DFT-r2SCAN run on Sn3MgBa3 [C2/m, monoclinic] finished: single-crystal elastic constant C11 = 49.2 GPa, single-crystal elastic constant C12 = 23.4 GPa, single-crystal elastic constant C13 = 16.1 GPa, single-crystal elastic constant C22 = 60.1 GPa, single-crystal elastic constant C23 = 15.0 GPa, single-crystal elastic constant C33 = 67.7 GPa
DFT-r2SCAN run on Cr2ThGe2 [I4/mmm, tetragonal] finished: modulus of elasticity in shear = 62.2 GPa, Young's modulus = 156 GPa, ν = 0.26, density ρ = 8.42 g cm⁻³, bulk modulus under hydrostatic loading = 108 GPa, universal anisotropy = 0.04